First-principles data

Formula; Space group; System; Functional; Remark; Result
ZrSi2; Cmcm; (010) top surface, current along [001], single crystal with fully diffuse surfaces; r2SCAN + a Boltzmann size-effect model; "not checked against measurements; its bulk resistivity comes from a calculation that missed its lab check"; "square-wire resistivity at 295 K (5 nm wide) 43.5 μΩ cm; square-wire resistivity at 295 K (10 nm wide) 27.9 μΩ cm; square-wire resistivity at 295 K (20 nm wide) 19.9 μΩ cm"
D022 NbPd3; No. 139; monocrystalline, zero surface specularity, mean over crystallographic orientations; PBEsol + a Boltzmann size-effect model; "not checked against measurements; its bulk resistivity comes from a calculation that missed its lab check"; "square-wire resistivity at 295 K (5 nm wide) 41.9 μΩ cm; square-wire resistivity at 295 K (10 nm wide) 27.5 μΩ cm; square-wire resistivity at 295 K (20 nm wide) 20.1 μΩ cm; square-wire resistivity at 295 K (50 nm wide) 15.7 μΩ cm"
Be2Ta3; No. 127; (111)-oriented single crystal, current in the (111) plane at 90° to [10-1], completely diffuse boundary scattering at the surfaces; r2SCAN + a Boltzmann size-effect model; "not checked against measurements; its bulk resistivity comes from a calculation that missed its lab check; the phonons aren't converged"; "square-wire resistivity at 295 K (5 nm wide) 60.3 μΩ cm; square-wire resistivity at 295 K (10 nm wide) 47.5 μΩ cm; square-wire resistivity at 295 K (20 nm wide) 41.5 μΩ cm"
LiAg2Ge; Fm-3m; (111) top surface, current in that plane and perpendicular to [10-1], single crystal with fully diffuse surfaces; r2SCAN + a Boltzmann size-effect model; "not checked against measurements; its bulk resistivity comes from a calculation that missed its lab check; the phonons aren't converged"; "square-wire resistivity at 295 K (5 nm wide) 35.9 μΩ cm; square-wire resistivity at 295 K (10 nm wide) 24.3 μΩ cm; square-wire resistivity at 295 K (20 nm wide) 18.6 μΩ cm"
NaCl-type tin monophosphide; -; monocrystalline, zero surface specularity, mean over crystallographic orientations; PBEsol + a Boltzmann size-effect model; "not checked against measurements; its bulk resistivity comes from a calculation that missed its lab check"; "square-wire resistivity at 295 K (5 nm wide) 25.8 μΩ cm; square-wire resistivity at 295 K (10 nm wide) 16.1 μΩ cm; square-wire resistivity at 295 K (20 nm wide) 11.3 μΩ cm; square-wire resistivity at 295 K (50 nm wide) 8.48 μΩ cm"
C54-titanium disilicide; -; (001)-oriented top face, current direction [110], single-crystalline, specularity p = 0, setting with a < b < c; r2SCAN + a Boltzmann size-effect model; "not checked against measurements; its bulk resistivity comes from a calculation that missed its lab check"; "square-wire resistivity at 295 K (5 nm wide) 30.9 μΩ cm; square-wire resistivity at 295 K (10 nm wide) 20.8 μΩ cm; square-wire resistivity at 295 K (20 nm wide) 15.7 μΩ cm"
B19 IrMo; -; monocrystalline, zero surface specularity, mean over crystallographic orientations; r2SCAN with spin–orbit coupling + a Boltzmann size-effect model; "not checked against measurements; its bulk resistivity comes from a calculation that missed its lab check; the phonons aren't converged"; "square-wire resistivity at 295 K (5 nm wide) 28.8 μΩ cm; square-wire resistivity at 295 K (10 nm wide) 21.0 μΩ cm; square-wire resistivity at 295 K (20 nm wide) 17.0 μΩ cm; square-wire resistivity at 295 K (50 nm wide) 14.8 μΩ cm"
Cu4MgY; No. 216; (111)-oriented single crystal, current in the (111) plane at 90° to [10-1], completely diffuse boundary scattering at the surfaces; r2SCAN + a Boltzmann size-effect model; "not checked against measurements; its bulk resistivity comes from a calculation that missed its lab check"; "square-wire resistivity at 295 K (5 nm wide) 42.7 μΩ cm; square-wire resistivity at 295 K (10 nm wide) 27.5 μΩ cm; square-wire resistivity at 295 K (20 nm wide) 20.0 μΩ cm"